Simulation summary

[LDA] HgZn5Te6 (Pm, No. 6): directionally averaged hole effective mass (harmonic mean) = 0.157 m0
[mBJ] Mn2OSe (P-4m2, No. 115) (remark: doubtful): directionally averaged hole effective mass (harmonic mean) = 0.505 m0
[rev-vdW-DF2] AlBN2 (Pmmn, No. 59) (remark: doubtful): directionally averaged hole effective mass (harmonic mean) = 1.052 m0
[r2SCAN+D3(BJ)] ordered Ge1.5Si1.5N4 (Cc, No. 9), at 5 GPa (remark: doubtful): directionally averaged hole effective mass (harmonic mean) = 1.368 m0
[MS2] defect chalcopyrite mercury gallium selenide, +1.5% uniaxial strain along [001]: directionally averaged hole effective mass (harmonic mean) = 0.272 m0
[TASK] beta-lithium orthovanadate, at 12 GPa (remark: doubtful): directionally averaged hole effective mass (harmonic mean) = 1.933 m0
[PBEsol] ordered Hf0.25Ti0.75O2 (Cm, No. 8): directionally averaged hole effective mass (harmonic mean) = 3.089 m0
[GFN1-xTB (tight binding)] GaB4P5 (Cm, No. 8), +2.4% biaxial strain in the (001) plane: directionally averaged hole effective mass (harmonic mean) = 0.204 m0, strain energy = 12.95 meV atom⁻¹, mean in-plane stress σ_∥ (positive = tensile) = 6.007 GPa
[LDA] ordered Cd0.5Zn0.5Te (P3m1, No. 156): directionally averaged hole effective mass (harmonic mean) = 0.187 m0
[revPBE] GeHfO4 (Cmmm): directionally averaged hole effective mass (harmonic mean) = 1.779 m0, G_VRH = 101.8 GPa, E_VRH = 259.1 GPa, polycrystalline Poisson's ratio ν (Hill average) = 0.273, isotropic aggregate V_P = 6.595 km/s
[PBE] Ba2Sb2O5 (P21/c, No. 14) (remark: doubtful): directionally averaged hole effective mass (harmonic mean) = 1.334 m0
[SCAN] Hf4Pt3NiGe4 (R3m, No. 160): directionally averaged hole effective mass (harmonic mean) = 0.418 m0